DFT (PBEsol) run on Y,Nb-codoped polar orthorhombic HfO₂ (Pca2₁) with 6.25% Y and 6.25% Nb on the cation sites, (001) epitaxial film, biaxial strain of +2%, alloy modelled by one Hf₂₈Y₂Nb₂O₆₄ SQS, spatially uniform switching by oxygen transit through the metal planes, via Pbcm (remark: the same calculation in r2SCAN+rVV10 missed its lab check; real films switch at far lower fields) finished: intrinsic coercive field from max. dE/dP along the path, forward switching = 16.8 MV/cm, homogeneous-switching coercive field from the path's steepest slope, backward = 16.8 MV/cm
DFT (r2SCAN) run on polar orthorhombic (Pca21) HfO₂ with La on 6.25% of the cation sites and compensating vacancies on 1.56% of the O sites, ε = -2% (biaxial), (111) film, Hf₃₀La₂O₆₃ SQS supercell, uniform P reversal along the tetragonal-mediated path (remark: the same calculation in r2SCAN+rVV10 missed its lab check; real films switch at far lower fields) finished: intrinsic coercive field from max. dE/dP along the path, forward switching = 9.2 MV/cm, homogeneous-switching coercive field from the path's steepest slope, backward = 6.6 MV/cm
DFT (LDA) run on polar orthorhombic (Pca21) HfO₂ with Y on 6.25% of the cation sites and compensating vacancies on 1.56% of the O sites, (001) film, -1% biaxial strain, Hf₃₀Y₂O₆₃ SQS cell, homogeneous polarization switching with polar and spacer layers interchanged (remark: the same calculation in r2SCAN+rVV10 missed its lab check; real films switch at far lower fields) finished: intrinsic coercive field from max. dE/dP along the path, forward switching = 13.6 MV/cm, homogeneous-switching coercive field from the path's steepest slope, backward = 10.3 MV/cm
DFT (r2SCAN) run on polar orthorhombic (Pca21) ZrO₂ with La on 6.25% of the cation sites and compensating vacancies on 1.56% of the O sites, (001) film, -1% biaxial strain, Zr₃₀La₂O₆₃ SQS cell, homogeneous polarization switching with polar and spacer layers interchanged (remark: the same calculation in r2SCAN+rVV10 missed its lab check; real films switch at far lower fields) finished: intrinsic coercive field from max. dE/dP along the path, forward switching = 8.2 MV/cm, homogeneous-switching coercive field from the path's steepest slope, backward = 2.2 MV/cm
DFT (PBEsol) run on polar orthorhombic (Pca21) HfO₂ with Mg on 6.25% of the cation sites and compensating vacancies on 3.12% of the O sites, ε = -2% (biaxial), (111) film, Hf₃₀Mg₂O₆₂ SQS supercell, uniform P reversal along the tetragonal-mediated path (remark: the same calculation in r2SCAN+rVV10 missed its lab check; the tetragonal structure is distorted; real films switch at far lower fields) finished: intrinsic coercive field from max. dE/dP along the path, forward switching = 11.6 MV/cm, homogeneous-switching coercive field from the path's steepest slope, backward = 9.4 MV/cm
r2SCAN+rVV10 run on Mg-Zr co-doped wurtzite AlN with 16.7% Mg and 16.7% Zr on the cation sites, (0001) layer under equibiaxial strain of 0%, one Al₃₂Mg₈Zr₈N₄₈ special quasi-random cell, domain-wall-free polarity inversion through the h-BN-like layered structure (remark: this method missed its lab check; real films switch at far lower fields) finished: intrinsic coercive field from max. dE/dP along the path, forward switching = 24.0 MV/cm, homogeneous-switching coercive field from the path's steepest slope, backward = 23.4 MV/cm
DFT (PBEsol) run on Zn-Ti co-doped wurtzite AlN with 16.7% Zn and 16.7% Ti on the cation sites, (0001) layer under equibiaxial strain of +1%, one Al₃₂Zn₈Ti₈N₄₈ special quasi-random cell, domain-wall-free polarity inversion through the h-BN-like layered structure (remark: the same calculation in r2SCAN+rVV10 missed its lab check; real films switch at far lower fields) finished: intrinsic coercive field from max. dE/dP along the path, forward switching = 21.5 MV/cm, homogeneous-switching coercive field from the path's steepest slope, backward = 20.8 MV/cm
DFT (LDA) run on polar orthorhombic (Pca21) Hf₀.₅Zr₀.₅O₂ with Sr on 6.25% of the cation sites and compensating vacancies on 3.12% of the O sites, (111) epitaxial film, biaxial strain of 0%, alloy modelled by one Hf₁₅Zr₁₅Sr₂O₆₂ SQS, spatially uniform switching by oxygen transit through the metal planes, via Pbcm (remark: the same calculation in r2SCAN+rVV10 missed its lab check; real films switch at far lower fields) finished: intrinsic coercive field from max. dE/dP along the path, forward switching = 18.8 MV/cm, homogeneous-switching coercive field from the path's steepest slope, backward = 17.8 MV/cm